| Crystal | Space group | System | Functional | Remark | Result |
|---|---|---|---|---|---|
| MgMnF6 | P312, No. 149 | - | WC | - | energy of formation -2.7 eV per atom |
| MnCo3Al2 | P-3m1, No. 164 | - | PET-OMat-S (machine-learned potential) | without LO-TO splitting | top optical phonon 357 cm⁻¹ |
| TiRuAl | Amm2 | +1.5% uniaxial strain along [001] | rev-vdW-DF2 | - | volume 16 Å³ per atom |
| SnMo2S8 | C2/m, No. 12 | - | r²SCAN+rVV10 | - | mean distance from the Sn site to its 6 nearest neighbours 2.640 Å |
| GaAlSb2 | Cm, No. 8 | - | MACE-MPA-0 (machine-learned potential) | - | energy of formation 0.0 eV per atom |
| Mg6SnAl | P4/mmm, No. 123 | +0.5% biaxial strain parallel to (100) | r2SCAN | - | density of states within about 0.2 eV of the Fermi level 0.396 states/eV per atom; energy relative to the unstrained cell 0.364 meV/atom; mean in-plane stress, positive in tension 0.510 GPa |
| YPdSi | P63/mmc | - | PBEsol | - | volume 19 Å³ per atom |
| tantalum diselenide (TaSe2) | R-3m, No. 166 | +0.8% biaxial strain parallel to (0001) | LDA | - | density of states within about 0.2 eV of the Fermi level 0.594 states/eV per atom; mean Fermi velocity 4.538 10⁵ m/s |
| SnIn4Te7 | P-3m1 | - | LDA | doubtful: it includes the strain energy of another functional's geometry | energy of formation -0.2 eV per atom |
| LiGeN | Pnma, No. 62 | - | HSE06 | - | mean electron mass 1.39 electron masses |
| Hf2RuGe2 | P4/mbm, No. 127 | - | PET-OMat-S (machine-learned potential) | - | elastic constant C44 90.92 GPa; Poisson's ratio (Hill average) 0.277; longitudinal speed of sound in a polycrystal 4.776 km/s; transverse speed of sound in a polycrystal 2.651 km/s; elastic Debye temperature 339.9 K |
| AsSbSeTe2 | R3m, No. 160 | - | PET-OMat-S+D3(BJ) (machine-learned potential) | - | energy of formation -0.1 eV per atom |